First-principles data

Compound, Theory, Remark, Site-to-site jump frequency per path along the easiest direction at 25 °C [s⁻¹], Site-to-site jump frequency per path along the easiest direction at 100 °C [s⁻¹], Site-to-site jump frequency per path along the easiest direction at 250 °C [s⁻¹]
Pd_1 on Ir(111), transition-state theory on RPBE with r2SCAN+rVV10's prefactor, the same calculation in r2SCAN+rVV10 missed its lab check on barriers, 3.3e+09, 1.2e+10, 5e+10